PBEsol ΔSCF on r²SCAN+rVV10 geometries run on amorphous SiO2 with 2.1 OSiMe3 and 2.1 OH per nm², F atom (in F5Mo; bonded to Mo; one of 5 alike) of reacted MoF6 (split into CH3F5Mo (with CH3 from the slab, with no bond to the surface) and F (on Si)), 0.69 nm⁻² coverage (remark: not checked against measurements; one small patch, and a learned potential made the glass; the surface is metastable, as it has a lower form; other products may be lower; less sure, as electrons probably drifted into a level that the hole pulls down) finished: ΔBE(F 1s) vs. F bonded to Mo in MoF6(g) = -2.46 eV
r²SCAN ΔSCF on r²SCAN+rVV10 geometries run on clean α-Al2O3(0001), F atom (bonded to Al of the surface; 2.2 Å above the adsorbate-free surface's top heavy atom) of reacted WF6 (split into F4W (on Al and O) and 2 × F (on Al)), 0.73 nm⁻² coverage (remark: not checked against measurements; other products may be lower) finished: ΔBE(F 1s) vs. F bonded to W in WF6(g) = -4.43 eV, initial-state contribution to the F 1s core-level shift relative to F bonded to W in gas-phase WF6 = -4.45 eV, final-state relaxation contribution to the F 1s chemical shift from fluorine bonded to tungsten in the free WF6 molecule = 0.02 eV